DFT results

We ran HSE06 on Li substituting for Al (6-fold site) in delta-Al3Ni2 (space group P-3m1) (1 in 18) and found that its density of states within about 0.4 eV of the Fermi level is 0.238 states/eV per atom.

We ran r²SCAN+D3(BJ) on O replacing Cl (site 2 of 2) in rhombohedral Cu2SnCl6 (space group R3) (1/24 substitution) and found that its net spin moment of the cell is 1 μB and its largest spin moment on one atom is 0.463 μB.

When a 2D form of monoclinic CuTeSeCl (space group P21/c) (3-layer stack) is calculated with HSE06+D3, the electron affinity is 4.01 eV.

When monoclinic MgHgPb2S2Se2 (space group P2/m) is calculated with PBEsol (remark: doubtful: the cell and its end members may not have kept one structure), the energy of mixing from MgPbSSe and HgPbSSe in the P2/m structure is -16.63 meV/atom.

We ran r2SCAN on Mo2Sb3 (space group C2/m) and found that its volume is 21.3 Å³/atom.

We ran PET-MAD-S 1.6 (machine-learned potential) on rhombohedral Sn2Se3 (space group R-3c) and found that its energy of formation is -0.32 eV/atom.

We ran PET-OMat-S (machine-learned potential) on Sc2CoAl4Ge2 (space group I4/mmm) and found that its elastic constant C44 is 50.92 GPa, its Poisson's ratio (Hill average) is 0.230, its longitudinal speed of sound in a polycrystal is 6.295 km/s, its transverse speed of sound in a polycrystal is 3.728 km/s and its elastic Debye temperature is 477.1 K.

We ran PBEsol on monoclinic Pd2SeS3 (space group P21) (remark: without LO-TO splitting) and found that its top optical phonon is 458 cm-1.

We ran rVV10 on W replacing Sb (5-fold site) in orthorhombic Sb2S3 (1/16 substitution) and found that its substitution energy is 1.51 eV.

When monoclinic Zr2TiSnTe8 (space group P2/m) is calculated with r2SCAN (remark: doubtful: it includes the strain energy of another functional's geometry), the energy of formation is -0.74 eV/atom.

We ran PBEsol on a neutral Hf vacancy in Mg3Hf2 (space group R-3m) (35-atom cell) and found that its density of states within about 0.4 eV of the Fermi level is 0.669 states/eV per atom.

When As replacing S in orthorhombic Rb3TaS2Se2 (space group Fmm2) (25% As substitution) is calculated with HLE17, the net spin moment of the cell is 0.997 μB and the largest spin moment on one atom is 0.405 μB.

When wolframite-type NiMoO4 is calculated with PBEsol+DMFT (remark: not the ground state), the largest lasting moment of a d shell in the paramagnet is 1.780 μB and the largest instantaneous moment of a d shell is 1.849 μB.

When SrCa2In2As4 (space group C2/m) is calculated with HSE06, the energy of mixing from Sr3In2As4 and Ca3In2As4 in the C2/m structure is 5.183 meV/atom.

When monoclinic Sn3Si4C3 (space group Cm) is calculated with r2SCAN, the mean distance from Sn to its nearest neighbour is 2.373 Å.

We ran SevenNet-0 (machine-learned potential) on the (100) surface of Ca2ZnNAs (space group P21/m) (6.3 Å film) and found that its surface energy is 0.56 J/m2.

When a (110) slab of cubic CaYAgAl (space group F-43m) (slab thickness = 10.2 Å) is calculated with HSE06, the computed band gap is 0.00 eV.

We ran PBEsol on trigonal Co3Pd2 (space group P3m1) and found that its density of states within about 0.4 eV of the Fermi level is 0.998 states/eV per atom, its spin polarisation near the Fermi level is -60.42 % and its largest spin moment on one atom is 1.941 μB.

When a (100) slab of monoclinic AlB5N6 (space group C2) (slab thickness = 7.9 Å) is calculated with HISS (remark: doubtful: it includes the strain energy of another functional's geometry), the surface energy is 2.42 J/m2.

We ran HSE12 on a (010) slab of monoclinic KCl2 (space group C2/m) (slab thickness = 4.3 Å) and found that its electron affinity is 2.69 eV.

When triclinic NiSb7Te6 (space group P1) (middle dopant pair) is calculated with SOGGA (remark: doubtful), the interaction energy of the pair (negative for attraction) is -0.488 eV.

We ran PBEsol+DMFT on neutral Co on the Te site in trigonal La6CoTe2 (space group P31m) (simulation box of 27 atoms) and found that its largest lasting moment of a d shell in the paramagnet is 0.710 μB and its largest instantaneous moment of a d shell is 1.584 μB.

When a (100) slab of monoclinic VNiGe (space group P21/m) (slab thickness = 10.9 Å) is calculated with LDA, the work function is 4.42 eV.

When the (110) surface of VNi2Ga (space group Fm-3m) (8.1 Å film) is calculated with PBEsol, the density of states within about 0.2 eV of the Fermi level is 1.004 states/eV per atom.